Simulation summary

La10Cu7O22 (Cmmm, No. 65) | r2SCAN+U+rVV10 | energy of formation -2.7 eV/atom